Calculated properties

When Hg3(AsO4)Cl (P213) is calculated with r2SCAN, the average atomic basin volume of mercury from Bader analysis is 20.5 Å^3, the average atomic basin volume of arsenic from Bader analysis is 7.7 Å^3, the average atomic basin volume of oxygen from Bader analysis is 14.0 Å^3 and the average atomic basin volume of chlorine from Bader analysis is 26.4 Å^3.
When Ga6In8Mg (No. 148) is calculated with r2SCAN, the imaginary part of the dielectric constant due to interband transitions at 3 eV is 9.8 and the imaginary part of the dielectric constant due to interband transitions at 5 eV is 2.5.
When titanium niobate (No. 8) is calculated with r2SCAN, the E(VB) − E(VB−1) is 0.07 eV.
We ran HSE06 on TbFe3(BO3)4 (P3121) (remark: 4f levels left out) and found that its theoretical smallest direct band-gap energy E_g,dir is 3.77 eV.
When InNiS2 (No. 9) is calculated with r2SCAN, the Ni 3d PDOS per atom integrated over occupied states is 8.7, the band center ε_3d − E_F of occupied Ni states is -2.08 eV, the In 5s PDOS per atom integrated over occupied states is 1.0, the band center ε_5s − E_F of occupied In states is -7.30 eV, the In 5p PDOS per atom integrated over occupied states is 1.5 and the S 3p PDOS per atom integrated over occupied states is 4.7.
We ran r2SCAN on Ni7Pt5 (C222) and found that its Pt-site μ_spin magnitude (incl. SOC) is 0.24 μ_B and its total spin mag. moment incl. SO coupling is 6.99 μB per formula unit.
When Mo2P3O12 (No. 2) is calculated with r2SCAN+U shifted to the HSE06 gap, the theoretical excess of the optical onset over the energy gap is 0.00 eV, the direct absorption edge (α = 10 μm⁻¹) is 1.74 eV, the direct optical absorption coefficient α at λ = 589 nm is 1.7 per μm and the ideal solar cell efficiency η (thickness L = 0.5 μm, direct absorption) is 22.4 %.
When Ca2Fe2Si2N (C2/m) is calculated with r2SCAN, the bulk modulus is 87 GPa.